Simulation summary

crystal	symmetry	system	method	remark	result
fluorinated monoclinic HfO$_{2}$($\bar{1}$11) surface with 18.3 F atoms per nm²	-	one impact of a neutral 25 eV Ar atom, incident along the normal, aimed at a point 0.1 Å from the highest atom, which is F, on a line that passes 0.08 Å from F 1.8 Å above the top and 0.69 Å from Hf at the top, slab at 0 K	r2SCAN molecular dynamics	not checked against measurements; the total energy wasn't well conserved; one trajectory, not a mean	kinetic energy of the reflected Ar 0.34 eV; share of its energy that the reflected Ar keeps 1.4 %
amorphous Al$_{2}$O$_{3}$ with 7.2 OH/nm²	-	reaction [C4H7O2]* + Mo(CO)6 → [C4H7O2]Mo(CO)5* + CO at a full inhibitor layer of butanoic acid (bound by nPrCOOH + OH* → C4H7O2* + H2O; 4.5 per nm²), lateral cell area: 1.11 nm²	r2SCAN+rVV10	one patch of a glass that a learned potential made; the slab has a lower form	Bader charge of the reacting O atom at the transition state -1.25 e; Bader charge of the reacting Mo atom at the transition state 1.46 e; Bader charge of the reacting C atom at the transition state 1.15 e
La-doped wurtzite AlN with La on 33.3% of cation sites	-	zero stress, single Al$_{32}$La$_{16}$N$_{48}$ SQS, monodomain state	LDA	not checked against measurements	piezoelectric constant e33 1.36 C/m²; piezoelectric constant e31 -0.89 C/m²; piezoelectric constant e15 -0.91 C/m²; piezoelectric constant e31,f of a clamped film -1.50 C/m²
the reaction CHC(CH)N* → CHCCH* + N* on Si-terminated CoSi2(111) precovered with 16.1 Si per nm²	-	1.12 nm² cell	harmonic transition-state theory on optB88-vdW//rev-vdW-DF2	the same calculation in rev-vdW-DF2 missed its lab check on clean surfaces' barriers	log10 of the forward rate constant in s⁻¹ (200 °C) 4.1; log10 of the forward rate constant in s⁻¹ (300 °C) 5.7; log10 of the forward rate constant in s⁻¹ (400 °C) 6.9
initially bare W(110), after adsorbing 4.7 H per nm²	-	reaction 1/2 H2(g) → H(surface), 0.85 nm² cell	rev-vdW-DF2//r2SCAN+rVV10	r2SCAN+rVV10 missed its lab check	mean reaction energy (from zero up to this coverage) -0.73 eV; mean reaction energy (from 3.5 per nm² up to this coverage) -0.70 eV
(100) HfF$_{4}$ with one additional HfF$_{4}$ unit	-	reaction Hf* + F* + HCl(g) → HfCl* + HF(g) at the added Hf atom (originally bonded to 6 F), lateral cell area of 1.52 nm²	HSE06-D3(BJ)//r2SCAN+rVV10	not checked against measurements	reaction energy of the ligand's uptake 0.17 eV
two-atom system of uncharged F and Sc in free space	-	ΔE = E$_{pair}$ − ΣE_atom, lowest electronic state identified	scalar-relativistic PBE0	not checked against measurements	interaction energy (1.5 Å apart) -4.306 eV
SiC	P63mc	single Shockley stacking fault (4,2) on (0001), 6H polytype, Zhdanov numbers counted towards the Si face	HSE06 on r2SCAN geometries	-	fault energy 2.0 mJ/m²
conversion of adsorbed CH$_{2}$CHCHO and adsorbed oxygen into adsorbed CH$_{2}$CHCO and adsorbed OH on Ru(0001)	-	-	harmonic transition-state theory on RPBE//rev-vdW-DF2	-	log10 of the forward rate constant in s⁻¹ (200 °C, per site at unit coverages) -1.7; log10 of the forward rate constant in s⁻¹ (300 °C, per site at unit coverages) 0.8; log10 of the forward rate constant in s⁻¹ (400 °C, per site at unit coverages) 2.7; log10 of the backward rate constant in s⁻¹ (300 °C, per site at unit coverages) 3.9
gas-phase reaction HfCl3(OPh) → HfCl3 + OPh	-	-	a collision-limit estimate on PBE0-D3(BJ)	not checked against measurements	log10 of an upper bound on the high-pressure rate constant in s⁻¹ (200 °C) -28.7; log10 of an upper bound on the high-pressure rate constant in s⁻¹ (300 °C) -20.5; log10 of an upper bound on the high-pressure rate constant in s⁻¹ (400 °C) -14.7
O on Se's site in free-standing monolayer SnSe (puckered)	-	-	r2SCAN+rVV10	a lower bound, as the guest's own compounds aren't counted; not checked against measurements	formation energy when neutral (Sn-rich, with O from O2 gas) -2.03 eV; formation energy when neutral (Se-rich, with O from O2 gas) -1.38 eV
a-InGaZnO (In:Ga:Zn = 5:1:3)	-	In atom (bonded to 4 O; to 5 O without the defect; 2.58 Å from the defect) at an O vacancy (charge +2; the missing O was bonded to 4 In; nearest metals In at 2.1 Å, In at 2.4 Å, In at 2.5 Å, In at 2.6 Å and Zn at 3.7 Å)	r2SCAN	not checked against measurements; a learned potential made the glass; without the cell's charged background, about 0.2 eV higher per unit of positive charge; with the core hole its sign may differ	initial-state In 1s binding-energy shift (relative to its element's mean in the defect-free film) 0.70 eV; initial-state In 1s binding-energy shift (relative to the same atom without the defect) 0.41 eV
gas-phase reaction Ti(OEt)4 → Ti(OH)(OEt)3 + C2H4	-	-	PBE0-D3(BJ)	not checked against measurements	reaction enthalpy at 298 K 75.9 kJ/mol; reaction entropy at 298 K and 1 bar 154 J/(mol K)
surface step H$_{2}$* + I* → HI* + H* over Si-terminated Mo$_{3}$Si(110)	-	-	harmonic transition-state theory on RPBE//rev-vdW-DF2	-	log10 of the forward rate constant in s⁻¹ (200 °C, per site at unit coverages) 1.0; log10 of the forward rate constant in s⁻¹ (300 °C, per site at unit coverages) 3.1; log10 of the forward rate constant in s⁻¹ (400 °C, per site at unit coverages) 4.7; log10 of the backward rate constant in s⁻¹ (300 °C, per site at unit coverages) 13.1
clean Si(001)-2×1, strained by −3.0% in its plane	-	reaction In (adatom) + Si (top layer) → In (top layer) + Si (adatom) (incorporation of an adatom), 2.22 nm² cell	r2SCAN+rVV10	-	mean length of the In atom's bonds to the host (in the top layer) 2.58 Å
gas-phase dissociation RuCpMe(CO) → RuCp(CO) + CH3	-	-	PBE0-D3(BJ)//ωB97X-D3(BJ)	not checked against measurements	bond dissociation energy at 0 K 2.44 eV
2H-MoTe$_{2}$	-	Ru substitutional on Mo (Ru$_{Mo}$)	r2SCAN+rVV10 with HSE06 band edges	-	zero phonon line (hole capture at charge 0) 0.62 eV; relaxation energy (hole capture at charge 0) 0.14 eV; mean phonon energy (hole capture at charge 0) 15 meV; lower bound on the Huang Rhys factor (hole capture at charge 0) 9.5; classical barrier to nonradiative capture (hole capture at charge 0) 0.40 eV; emission width at 300 K (hole capture at charge 0) 0.20 eV
a-InGaZnO (In:Ga:Zn = 2:1:1)	-	O atom (bonded to 3 In and 1 Zn; 3.36 Å from the defect) at an O vacancy holding one H (charge +1; as H on metal; the missing O was bonded to 2 In and 2 Zn; nearest metals Zn at 1.8 Å, Zn at 2.0 Å, In at 2.3 Å, In at 2.6 Å and Ga at 3.4 Å)	r2SCAN	not checked against measurements; a learned potential made the glass; without the cell's charged background, about 0.2 eV higher per unit of positive charge; with the core hole its sign may differ	initial-state O 1s binding-energy shift (relative to its element's mean in the defect-free film) 0.99 eV; initial-state O 1s binding-energy shift (relative to the same atom without the defect) -0.04 eV
ScN (scandium nitride)	Fm$\bar{3}$m, No. 225	coherent twin boundary through the anions on (111)	r2SCAN	-	expansion normal to the fault 0.145 Å
amorphous SiOCN (hydrogen content 11 at.%, cell composition Si$_{40}$O$_{40}$N$_{18}$C$_{10}$H$_{14}$)	-	one triplet O2 molecule, at one cell's bottleneck, in a ring of 8 Si, 1 C, 2 N and 5 O atoms, centred 2.12 Å from the nearest atom of the undisturbed glass, closest contact O to H 2.27 Å	r2SCAN+rVV10	not checked against measurements; the glass is a bond-switching model; the search can miss sites where the gas takes an electron or reacts	barrier to permeation (highest point of the easiest path through the glass, relative to the free gas) 0.10 eV; barrier to diffusion (highest point of the easiest path through the glass, relative to the lowest site) 0.41 eV; zero-point correction to the barrier to permeation 0.04 eV
two-atom system of uncharged Co and Xe in free space	-	ΔE = E$_{pair}$ − ΣE_atom, lowest electronic state identified	scalar-relativistic LDA	not checked against measurements	interaction energy (1.3 Å apart) 39.57 eV; interaction energy (1.4 Å apart) 25.23 eV; interaction energy (1.5 Å apart) 15.81 eV; interaction energy (1.6 Å apart) 9.604 eV; interaction energy (1.8 Å apart) 3.072 eV; interaction energy (2 Å apart) 0.615 eV
non-crystalline Si$_{3}$N$_{4}$ with 4.3 surface NH$_{2}$ and 4.3 surface NH per square nanometer	-	reaction NMe3 → C3H9N* (in which the surface's N-Si bond parts; NMe3 = trimethylamine), A = 1.16 nm², P = 10 Pa	transition-state theory on optB88-vdW//r2SCAN+rVV10	r2SCAN+rVV10 missed its lab check on sticking probabilities; its edge-sharing tetrahedra may be unusually reactive; one patch of a glass that a learned potential made; other bonds change too; the slab has a lower form	log10 of the reverse rate constant in s⁻¹ (250 °C) 2.2
a-InGaZnO (In:Ga:Zn = 4:1:1)	-	H atom (neighbours Ga at 1.79 Å (which has 4 O), In at 1.84 Å (5 O); nearest O at 2.47 and 2.49 Å) at an O vacancy holding one H (charge 0; as H on metal; the missing O was bonded to 1 In and 2 Ga; nearest metals In at 1.9 Å, Zn at 2.0 Å, In at 2.4 Å, In at 2.5 Å and Ga at 3.4 Å)	HSE06 on r2SCAN geometries	not checked against measurements; a learned potential made the glass; the structure isn't a minimum in HSE06; this form is never the stable one in HSE06	isotropic ¹H hyperfine coupling 8 MHz; principal ¹H hyperfine value (smallest in size) 7.2 MHz; principal ¹H hyperfine value (middle in size) 7.4 MHz; principal ¹H hyperfine value (largest in size) 9.3 MHz
diamond cubic Si	Fd-3m	As on Si's site next to a vacancy of Si, in its lowest form at each charge	HSE06	-	relaxation volume (charge +1, Fermi level at the valence band top) -11.6 Å³; relaxation volume (charge +1, Fermi level at the conduction band bottom) -14.5 Å³; slope of the formation energy with tensile biaxial strain in the (001) plane (charge +1, Fermi level at the valence band top, minimum over orientations) 43 meV/%; slope of the formation energy with tensile biaxial strain in the (001) plane (charge +1, Fermi level at the valence band top, maximum over orientations) 183 meV/%; slope of the formation energy with tensile strain under uniaxial stress along [110] (charge +1, Fermi level at the valence band top, minimum over orientations) -21 meV/%; slope of the formation energy with tensile strain under uniaxial stress along [110] (charge +1, Fermi level at the valence band top, maximum over orientations) 172 meV/%
fluorine-on-oxygen substitutional defect in amorphous indium-gallium-zinc oxide (In:Ga:Zn molar ratio of 3:2:1)	-	O site with Ga–O = 1.84 Å and In–O = 2.08, 2.11 Å before defect formation	r2SCAN	a learned potential made the glass; not checked against measurements; one site in one model	reaction energy of filling the O vacancy (negative if favourable) (from ½F2, charge 0 when empty and +1 when filled, Fermi level at the conduction band minimum) -4.93 eV; reaction energy of filling the O vacancy (negative if favourable) (from ½F2, charge +2 when empty and +1 when filled, Fermi level at the conduction band minimum) -3.99 eV
gaseous WCl5(OEt)	-	name: pentachloro(ethoxo)tungsten	ωB97M-V without VV10//ωB97X-D3(BJ)	not checked against measurements	mean static electronic polarizability 23.7 Å³
intermetallic V$_{3}$Al	Pm$\bar{3}$n, No. 223	-	optB88-vdW//rev-vdW-DF2	has imaginary modes	formation energy -0.13 eV per atom
intermetallic Zr$_{9}$Ni$_{11}$	I4/m, No. 87	relaxed using the r2SCAN functional	HSE06	-	ballistic conductance per area (across the (001) plane) 0.255 ×10¹⁵ S/m²; ballistic conductance per area (across the (100) plane) 0.265 ×10¹⁵ S/m²; ballistic conductance per area (across the (110) plane) 0.263 ×10¹⁵ S/m²; ballistic conductance per area (across the (101) plane) 0.263 ×10¹⁵ S/m²; ballistic conductance per area (across the (111) plane) 0.262 ×10¹⁵ S/m²
In-substitutional Sn in freestanding ML InSe	-	-	HSE06	such sites, shapes and spins missed their lab check	net spin moment (charge -1) 0.0 μB; distance from the Sn atom to its nearest neighbour, Se (charge -1) 2.72 Å; Bader charge of the Sn atom (charge -1) 0.72 e
two-atom system of uncharged Ag and Sn in free space	-	different orbitals for different spins, lowest state found	scalar-relativistic r2SCAN	spin-contaminated, so the true ground state's may differ	net number of unpaired spins (0.5 Å apart) 1
gaseous CrBr3	-	name: chromium tribromide	binary-encounter-Bethe (BEB) theory on Hartree-Fock orbitals with an ωB97M-V threshold	not checked against measurements; its ionization threshold is unsure; Hartree-Fock's electronic state may differ from DFT's	electron-impact ionization rate coefficient (Maxwellian electrons, kT = 2 eV) 3.2e-16 m³/s; electron-impact ionization rate coefficient (Maxwellian electrons, kT = 3 eV) 3e-15 m³/s; electron-impact ionization rate coefficient (Maxwellian electrons, kT = 5 eV) 2.1e-14 m³/s; electron-impact ionization rate coefficient (Maxwellian electrons, kT = 10 eV) 1.1e-13 m³/s
low quartz (SiO$_{2}$)	-	H–vacancy defect pair (H$_{i}$–Vac$_{O}$), charge 0, spin 1/2, about C1 symmetry, nucleus: O with 2 Si at 1.61 to 1.62 Å, 3.36 Å from the atom with the most spin	HSE06	this charge is never the stable one	principal ¹⁷O hyperfine value (smallest in size) -9.94 MHz; principal ¹⁷O hyperfine value (middle in size) -9.99 MHz; principal ¹⁷O hyperfine value (largest in size) -16.0 MHz; core-polarization part of the isotropic ¹⁷O hyperfine coupling 1.20 MHz